Computed values

| Compound | Space group | Method | Result | expt. |
|---|---|---|---|---|
| antifluorite Rb2O | Fm-3m, No. 225 | r2SCANh | theoretical min. direct gap 3.21 eV; density ρ 4.07 g/cm^3; formation energy ΔEcp relative to the most competing phases -128 meV/atom | density = 4 g/cm³ (cubic, 298 K) |
| SrAuO2 | C2/m | HSE | theoretical min. direct gap 2.94 eV | - |
| AlGeTe | R-3m, No. 166 | HSE | theoretical min. direct gap 1.26 eV | - |
| Cu2B2Te3S | C2 | HSE | theoretical min. direct gap 1.63 eV; density ρ 5.97 g/cm^3; formation energy ΔEcp relative to the most competing phases 179 meV/atom | - |